{"compound": "TiSi2 (titanium silicide)", "space_group": "Cmcm", "system": "Ti-rich by 0.2 at.%", "method": "RPBE + dilute-defect thermodynamics", "remark": "the same calculation in r2SCAN missed its lab check on diffusion in compounds; a lower path may exist", "effective activation energy for Ti vacancy-mediated diffusion along the a axis at 300 °C (formation + migration) [eV]": 6.08, "effective activation energy for divacancy-mediated diffusion along the a axis at 300 °C (formation + migration) [eV]": 4.54, "effective diffusion activation energy Ea at 300 °C, Ti self-interstitial mechanism, a direction, sum of formation and migration energies [eV]": 5.06}